Computed values

At the OFR2 level, Sr2Pt2Sn [Immm] (remark: doubtful: it includes the strain energy of another functional's geometry) shows a ΔEf of -0.9 eV atom⁻¹.
At the HSE06 level, Au2Te2Se [#12] shows a bulk modulus of 86 GPa.